First-principles data

Compound & Space group & System & Method & Remark & Result \\
\hline
C15 TaV$_{2}$ & - & Ga substituting for vanadium ($\mathrm{Ga_{V}}$), 1 of 16 replaced & HSE06 & doubtful: it includes the strain energy of another functional's geometry & energy of substitution -1.15 eV \\
trigonal Fr$_{2}$I$_{6}$Th & P$\bar{3}$m1 & (10$\bar{1}$0)-oriented surface, 7.3 Å slab & HSE06 & - & mean nearest-neighbour (NN) spacing 3.269 Å; vertical distance between the film's topmost and bottommost nuclei 4.872 Å; smallest interatomic separation 3.044 Å \\
orthorhombic CCrMn$_{2}$ & Cmcm & - & revTPSS & - & DOS near E$_{F}$ (about ±0.4 eV) 0.986 states/eV per atom \\
monoclinic Ca$_{3}$Si$_{4}$Zn$_{2}$ & C2/m & (010)-oriented surface, 8.2 Å slab & HSE12s & - & work function φ 3.53 eV \\
hexagonal NZnZr$_{2}$ & P6$_{3}$/mmc & neutral Zr vacancy ($\mathrm{V_{Zr}}$), 32-atom cell, μ$_{i}$ = μ$_{i}$(pure element) & r2SCAN+SOC & doubtful: it includes the strain energy of another functional's geometry & ΔE$_{f}$ 3.49 eV \\
LiVF4 & Cmmm & (100) surface, 9.6 Å film & WC & - & net magnetization 0.33 μB/atom \\
Cr5Co & Cmmm & (100) surface, 5.9 Å film & PBEsol & doubtful & mean nearest-neighbour (NN) spacing 2.393 Å; vertical distance between the film's topmost and bottommost nuclei 3.964 Å; smallest interatomic separation 2.359 Å \\
monoclinic Sn2CdCaRb4 & C2/m & - & PET-OMAD-S (machine-learned potential) & - & transverse sound velocity v$_{t}$ of the polycrystalline aggregate 1.304 km/s; θ$_{D}$ from the mean sound velocity 123.1 K \\
tetragonal In$_{4}$Sc$_{5}$Zr & P4/mmm & (110)-oriented surface, 7.0 Å slab & HSE12s & - & DOS near E$_{F}$ (about ±0.2 eV) 0.770 states/eV per atom \\
tetragonal Hg$_{4}$SSe$_{2}$Te & I$\bar{4}$2m & neutral S vacancy ($\mathrm{V_{S}}$), 32-atom supercell & r2SCAN & - & average outward relaxation of the first-neighbor shell around the defect -0.577 Å; largest displacement of a host atom 0.578 Å \\
orthorhombic CdSe$_{6}$Zn$_{5}$ & C222 & Ga substituting for Zn ($\mathrm{Ga_{Zn}}$) (site 1 of 3), 1 of 10 replaced & r2SCAN & - & unit cell dimension a 5.779 Å; b 17.27 Å; lattice parameter c 5.797 Å; average nearest-neighbor distance at the 4-coordinate dopant site 2.550 Å; change in average atomic volume 1.860 % \\
monoclinic Ge$_{2}$Si$_{3}$Sn & Cm & - & sX-LDA & - & computed minimum direct band gap 0.674 eV \\
Y2Ni4Ge3Si & P-4m2 & Pt substituting for Ni (site 2 of 3), 1 in 16 & r2SCAN & - & unit cell dimension a 4.016 Å; lattice parameter c 9.668 Å; average nearest-neighbor distance at the 4-coordinate dopant site 2.490 Å; change in average atomic volume 0.904 % \\
monoclinic CdS$_{6}$Se$_{2}$Zn$_{7}$ & Cm & Sb substituting for S ($\mathrm{Sb_{S}}$) (site 1 of 6), 1 of 12 replaced & r2SCAN & - & unit cell dimension a 26.74 Å; b 3.918 Å; lattice parameter c 6.778 Å; average nearest-neighbor distance at the 4-coordinate dopant site 2.592 Å; change in average atomic volume 2.295 % \\
triclinic Hf$_{4}$S$_{3}$Zr$_{2}$ & P$\bar{1}$ & - & r2SCAN+D3(BJ) & - & average volume per atom 19.4 Å³ per atom \\
6R-tantalum disulfide & R3m & - & LDA & - & DOS near E$_{F}$ (about ±0.4 eV) 0.544 states/eV per atom \\